{"formula": "GaSnSbS4", "case": "nanosheet", "xc": "AM05", "remark": "doubtful", "VBM depth below vacuum [eV]": 5.1}